First-principles data

hexagonal Li₄Ca₃ (space group P-6m2, #187) by vdW-DF-cx → energy of formation 0.1 eV per atom
Sc2(CN2)3 (space group R-3c) by DFT-r2SCAN → density-of-states mass of the electrons 8.66 mₑ, density-of-states mass of the holes 13.73 mₑ, electrons' least distance to the next band, among the states near their edge 0.00 eV, electron mass in the lightest direction 0.99 mₑ, electron mass in the heaviest direction 4.94 mₑ, distance from the electrons' edge to the other spin's 0.00 eV
orthorhombic MgV₂Mo₂S₈ (110) (space group Imm2, #44) by DFT-r2SCAN → surface energy 0.4 J/m²
SrLaAlO4 (space group Cmcm) by DFT-HSE06 → energy of formation -3.3 eV per atom
cubic V₃Fe₃C (space group Fd-3m, #227) by DFT-r2SCAN → shear modulus 112 GPa, Young's modulus 281 GPa
forsterite (Mg2SiO4) (space group Pnma) by DD-r²SCANH → theoretical band gap 9.0 eV [lab value: band gap 8.7 eV (forsterite, 300 K, normal-incidence specular reflectance)]
tetragonal Hg₃BeSe₄ (space group I-42m, #121) by r²SCAN+rVV10 → density 7.59 g/cm³, energy above competing phases 38 meV/atom, cohesive energy 2.50 eV/atom
orthorhombic Y₃Te₂ (013) (space group Pnma, #62) by DFT-r2SCAN → surface energy 0.8 J/m²